DFT results

[r2SCAN+SOC] Zr3Sn (111) (space group No. 221), t_film = 15.3 Å: calculated band-gap energy = 0.00 eV; vs experimental value: bulk Zr3Sn (A15, Pm-3n): band gap 0 eV (a metal, no gap)
[HSE06] CaYS2 (11-20) (space group No. 194), t_film = 7.7 Å: calculated band-gap energy = 0.00 eV